Calculated properties

Task: estimate the r2SCAN+U result for NpPaCr<sub>2</sub>O<sub>8</sub> (C2).
Answer: nearest neighbours (Cr–O) 1.97 Å, nearest neighbours (Np–O) 2.00 Å and nearest neighbours (Pa–O) 2.15 Å

Task: estimate the DFT (r2SCAN) result for CsAuSe<sub>2</sub>O<sub>8</sub> (C2/m).
Answer: field gradient Vzz (Cs) 9.59 ×10²¹ V/m², field gradient's asymmetry (Cs) 0.01, quadrupole coupling size (Cs) 0.795 MHz, highest NQR line (Cs) 0.170 MHz, field gradient Vzz (Se) -12.1 ×10²¹ V/m² and field gradient's asymmetry (Se) 0.46

Q: What does DFT (r2SCAN) give for Ag<sub>3</sub>Ca<sub>2</sub>Ba (P4/mmm)?
A: The quadrupole coupling size (Ca) is 1.66 MHz and the highest NQR line (Ca) is 0.355 MHz.

Q: What does DFT (r2SCAN) give for Al<sub>2</sub>Zn<sub>2</sub>Au<sub>4</sub>Sr<sub>3</sub> (P-3m1)?
A: The unscreened plasma energy of free electrons is 4.87 eV, the least unscreened plasma energy over polarisations is 3.44 eV, the lowest plasmon is 8.64 eV, the plasmonic quality −ε1/ε2 at 633 nm is 0.46, the sunlight absorbed by an opaque piece is 34 % and the daylight through a 10 nm film is 33 %.

Task: estimate the DFT (r2SCAN) result for Al<sub>5</sub>V<sub>4</sub> (I4/mmm).
Answer: unscreened plasma energy of free electrons 2.78 eV, least unscreened plasma energy over polarisations 2.38 eV, lowest plasmon 17.50 eV, sunlight absorbed by an opaque piece 46 %, daylight through a 10 nm film 15 % and width of hyperbolic range 0.00 eV

Task: estimate the DFT (r2SCAN) result for PdMg<sub>2</sub>Ba<sub>2</sub> (C2/c).
Answer: resistivity times mean free path along worst axis 37.1 ×10⁻¹⁶ Ω m²

Task: estimate the r2SCAN + spin-orbit coupling result for C<sub>20</sub>H<sub>18</sub>FeO (P2<sub>1</sub>).
Answer: valence spin splitting 6 meV and conduction spin splitting 0.00 meV

Task: estimate the DFT (r2SCAN) result for PtCa<sub>2</sub>Si<sub>2</sub> (C2/m).
Answer: interband ε2 (3 eV) 13 and interband ε2 (5 eV) 6.1

Q: What does DFT (r2SCAN) give for Nb<sub>3</sub>SiS<sub>6</sub> (P6<sub>3</sub>22)?
A: The resistivity times mean free path along worst axis is 58.3 ×10⁻¹⁶ Ω m².

Q: What does hybrid DFT (HSE06) give for barite-type EuSO<sub>4</sub>?
A: The theoretical least direct gap is 4.19 eV.

Task: estimate the DFT (r2SCAN) result for Sc6Cu5Ga (Cmmm).
Answer: states at the Fermi level 0.61 per eV per atom

Task: estimate the r2SCAN+rVV10 result for InAg<sub>2</sub>KCl<sub>6</sub> (R3).
Answer: quadrupole coupling size (In) 7.41 MHz and highest NQR line (In) 1.23 MHz

Task: estimate the DFT (r2SCAN) result for NpMg<sub>2</sub>Na<sub>3</sub>S<sub>6</sub> (C2/m).
Answer: elastic constant (C11) 95.5 GPa, elastic constant (C12) 37.0 GPa, elastic constant (C13) 27.3 GPa, elastic constant (C22) 94.6 GPa, elastic constant (C23) 27.9 GPa and elastic constant (C33) 80.9 GPa

Q: What does DFT (r2SCAN) give for Co<sub>6</sub>FeTi (P4/mmm)?
A: The field gradient Vzz (Ti) is -0.82 ×10²¹ V/m², the field gradient's asymmetry (Ti) is 0.00, the quadrupole coupling size (Ti) is 4.92 MHz, the highest NQR line (Ti) is 1.05 MHz, the field gradient Vzz (Fe) is 0.73 ×10²¹ V/m² and the field gradient's asymmetry (Fe) is 0.00.

Task: estimate the DFT (r2SCAN) result for B2 ZnHo.
Answer: reflectance (450 nm) 49 %, reflectance (550 nm) 51 %, reflectance (633 nm) 50 % and reflectance (650 nm) 50 %

Task: estimate the DFT (r2SCAN) result for Ca<sub>2</sub>As<sub>3</sub> (P2/c).
Answer: distance to the next valence band 0.04 eV